Computed values

formula  symmetry  method  remark  ΔE vs. I212121 order [meV atom⁻¹]
CuGaSTe  Aem2, orthorhombic  optB86b-vdW  doubtful: it includes the strain energy of another functional's geometry  31.75
GeSSe  Cc  HSE06+D3(BJ)  doubtful: it includes the strain energy of another functional's geometry  -0.684